First-principles data

When Pt₅Pd₅V (P1) is calculated with r²SCAN, the free-carrier plasma frequency is 3.30 eV, the √⟨v_F²⟩ is 2.47 ×10⁵ m/s, the ρ_0λ product is 13.2 ×10⁻¹⁶ Ω m², the minimum plasma energy ħω_p is 3.15 eV, the largest principal plasma frequency is 3.52 eV and the resistivity × MFP along the best axis is 11.8 ×10⁻¹⁶ Ω m². We ran r²SCAN on Ti₈Se₃ (C2/m) and found that its free-carrier plasma frequency is 0.88 eV, its √⟨v_F²⟩ is 0.87 ×10⁵ m/s, its ρ_0λ product is 61.1 ×10⁻¹⁶ Ω m², its minimum plasma energy ħω_p is 0.65 eV, its largest principal plasma frequency is 1.13 eV and its resistivity × MFP along the best axis is 39.7 ×10⁻¹⁶ Ω m².